Ru2NiAl3 in P4/mmm was studied in SevenNet-0 (machine-learned potential), where its enthalpy of formation equals -0.75 eV atom⁻¹.
Within DFT (LDA), monoclinic ordered Ge0.5Sn0.5SSe in Pm (remark: doubtful: it includes the strain energy of another functional's geometry) is found to have an enthalpy of formation of -0.30 eV atom⁻¹.
monoclinic Ni2GeO6 in C2/m was studied in mBEEF (remark: doubtful: it includes the strain energy of another functional's geometry), where its enthalpy of formation equals -1.19 eV atom⁻¹.
Within hybrid DFT (HSE06), hexagonal Mg3Ti4 in P6/mmm is found to have an enthalpy of formation of 0.37 eV atom⁻¹.
Within MACE-MPA-0 (machine-learned potential), cubic Ta3As in Pm-3n is found to have an enthalpy of formation of -0.16 eV atom⁻¹.
rhombohedral ZnRbK3As2 in R3m was studied in DFT (PBEsol), where its enthalpy of formation equals -0.41 eV atom⁻¹.
Within DFT (r2SCAN), monoclinic Ag5Cu2 in C2/m is found to have an enthalpy of formation of 0.09 eV atom⁻¹.
Within r2SCAN-L, orthorhombic ordered Ga0.8Al0.2P0.8Sb0.2 in Imm2 is found to have an enthalpy of formation of -0.43 eV atom⁻¹.
Within hybrid DFT (HSE06), cubic AlIrRuHf in F-43m (remark: doubtful: it includes the strain energy of another functional's geometry) is found to have an enthalpy of formation of -1.24 eV atom⁻¹.
Within SG4, CdTi2C MAX phase is found to have an enthalpy of formation of -0.60 eV atom⁻¹.
Within BEEF-vdW, monoclinic Nb2VN3 in Cm is found to have an enthalpy of formation of -1.06 eV atom⁻¹.
Within hybrid DFT (HSE06), CaTi2S5 in C2 is found to have an enthalpy of formation of -1.49 eV atom⁻¹.
Within MS1, CuC2N3 in Cmcm (remark: doubtful: it includes the strain energy of another functional's geometry) is found to have an enthalpy of formation of 0.43 eV atom⁻¹.
La2Se3 in R-3c was studied in SOGGA, where its enthalpy of formation equals -1.86 eV atom⁻¹. In experiments on La2Se3 (I-43d), the formation enthalpy is -933.5 kJ/mol.
tetragonal InIr2Sc3 in P4/mmm was studied in LAK, where its enthalpy of formation equals -0.98 eV atom⁻¹.
Within DFT (PBEsol), trigonal Zn2AuY3 in P-3m1 is found to have an enthalpy of formation of -0.53 eV atom⁻¹.
Within rev-vdW-DF2, trigonal ReZrSeTe3 in P3m1 (remark: doubtful: it includes the strain energy of another functional's geometry) is found to have an enthalpy of formation of -0.35 eV atom⁻¹.
trigonal Au2GeSTe2 in P3m1 was studied in DFT (r2SCAN), where its enthalpy of formation equals 0.02 eV atom⁻¹.
Within r2SCAN+SOC, cubic Ti7Ge in Pm-3 is found to have an enthalpy of formation of -0.16 eV atom⁻¹.
cubic PtTiBa2O6 in Fm-3m was studied in DFT (PBEsol), where its enthalpy of formation equals -2.42 eV atom⁻¹.
ZrPtIn5 in P4/mmm was studied in PET-MAD-S 1.6 (machine-learned potential), where its enthalpy of formation equals -0.39 eV atom⁻¹.
tetragonal CuPdHfGe2 in I-4m2 was studied in LAK (remark: doubtful: it includes the strain energy of another functional's geometry), where its enthalpy of formation equals -0.28 eV atom⁻¹.
Within DFT (PBEsol), rhombohedral ordered Cd0.625Mg0.375Se0.5Te0.5 in R3m is found to have an enthalpy of formation of -0.66 eV atom⁻¹.
Within DFT (PBEsol), tetragonal WNbGe2Si2 in P4mm is found to have an enthalpy of formation of -0.36 eV atom⁻¹.
MoNb4N5 in P-6m2 was studied in PET-MAD-S 1.6 (machine-learned potential), where its enthalpy of formation equals -1.16 eV atom⁻¹.
Within DFT (r2SCAN), Ti2SnO6 in P-31m is found to have an enthalpy of formation of -2.80 eV atom⁻¹.
trigonal Ge4Sn2SeTe5 in P3m1 was studied in MACE-MPA-0 (machine-learned potential), where its enthalpy of formation equals -0.19 eV atom⁻¹.
Within DFT (LDA), monoclinic Te3SeO8 in Pm (remark: doubtful: it includes the strain energy of another functional's geometry) is found to have an enthalpy of formation of -1.10 eV atom⁻¹.
Within vdW-DF-cx, tetragonal HfScN2 in P4/mmm (remark: doubtful: it includes the strain energy of another functional's geometry) is found to have an enthalpy of formation of -2.36 eV atom⁻¹.
Within DFT (LDA), tetragonal GaK2H5 in P4/mmm is found to have an enthalpy of formation of -0.22 eV atom⁻¹.
Within DFT (r2SCAN), MgSc2Sn in P4/mmm is found to have an enthalpy of formation of -0.46 eV atom⁻¹.
Within WC, Nb3MoRu2 in P4/mmm is found to have an enthalpy of formation of -0.21 eV atom⁻¹.